Computed values

HSE06 run on Mo3W2 (space group I4/mmm) finished: calculated band gap = 0.00 eV